Simulation summary

DD-PBE0 predicts that H_i in a-Sn-Zn-O (Sn:Zn = 2:1) (remark: a learned potential made the glass; not checked against measurements; some of its traps are shallow in r2SCAN, and may ionise in a larger cell) has an inter-site SD of the energy change on going from the hydride to a hydroxyl beside two trapped electrons at net charge -1 of 0.60 eV.
HISS predicts that interstitial H in amorphous SnO2 (remark: a learned potential made the glass; not checked against measurements; some of its traps are shallow in r2SCAN, and may ionise in a larger cell) has an inter-site SD of the energy change on going from the hydride to a hydroxyl beside two trapped electrons at net charge -1 of 0.55 eV.